Simulation summary

formula & space group & system & functional & result \\
\hline
NdInTe4 & P4/nbm & face: (0 0 1) & a learned potential, on slabs that it relaxed and DFT didn't & mean surface energy of the equilibrium shape, from slabs that a learned potential relaxed and DFT didn't 0.40 J/m²; share of the equilibrium shape on its main form of face, from slabs that a learned potential relaxed and DFT didn't 45 %; flatness of the equilibrium shape, from slabs that a learned potential relaxed and DFT didn't 1.79; elongation of the equilibrium shape, from slabs that a learned potential relaxed and DFT didn't 1; sphericity of the equilibrium shape, from slabs that a learned potential relaxed and DFT didn't 0.85; share of the equilibrium shape on {001}, from slabs that a learned potential relaxed and DFT didn't 45 % \\
CuCd$_7$Rh$_{15}$TiO$_{32}$ & R3m, no. 160 & - & DFT (r2SCAN) & energy of formation -1.15 eV/atom \\
CaBeO$_2$ & P3$_1$21, no. 152 & - & r2SCAN+rVV10 & net moment 0.00 μB/atom \\
Ga$_3$InSb$_4$ structure under an imposed strain of −0.8% & - & - & HSE with spin-orbit coupling, exact exchange interpolated by composition & height of the lowest X or L valley 0.308 eV \\